bilayer of a-SiO2 on top of a-InGaZnO4, O vacancy with added H (charge +1; 1.3 Å into the amorphous SiO2 from the interface; nearest its centre are H at 0.0 Å, O at 1.0 Å and O at 1.5 Å) in a stack | PBEsol on HSE06 geometries (remark: atoms' shifts narrowly missed their lab check; one small model of the interface; includes a wider rearrangement of the stack; atoms move off their sites; the passivant doesn't stay bonded at the defect; a lower structure may be missing) | defect-induced initial-state O 1s binding-energy shift for one atom 3.4 Å from the defect center (2nd highest value among 3 site types at that distance) 0.21 eV | defect-induced ΔEB(O 1s) (initial state, one atom 3.4 Å from the defect center, highest of 3 distinct values there) 0.59 eV | initial-state O 1s core-level shift (CLS) in binding energy due to the defect for a single atom at 3.5 Å from its centre (lower in value of 2 inequivalent sites there) -0.18 eV | change in O 1s binding energy on introducing the defect (initial-state model, single atom, higher in value of 2 kinds of site 3.5 Å from the defect centre) 0.23 eV
bilayer of a-Al2O3 on top of a-InGaZnO4, O vacancy with added 2 Cl (charge 0; 0.9 Å into the amorphous InGaZnO4 from the interface; nearest its centre are Al at 1.3 Å, O at 1.3 Å and O at 1.9 Å) in a stack | PBEsol on HSE06 geometries (remark: atoms' shifts narrowly missed their lab check; one small model of the interface; includes a wider rearrangement of the stack) | defect-induced initial-state ΔEB(O 1s) for one atom at a distance of 4.3 Å from the defect center -0.16 eV | defect-induced initial-state ΔEB(Al 2p) for one atom at a distance of 4.5 Å from the defect center -0.08 eV | defect-induced initial-state ΔEB(Ga 2p) for one atom at a distance of 4.9 Å from the defect center 0.00 eV | defect-induced initial-state ΔEB(Ga 2p) for one atom at a distance of 5.4 Å from the defect center 0.03 eV | defect-induced initial-state ΔEB(In 3d) for one atom at a distance of 5.5 Å from the defect center 0.36 eV | defect-induced initial-state ΔEB(O 1s) for one atom at a distance of 5.8 Å from the defect center -0.21 eV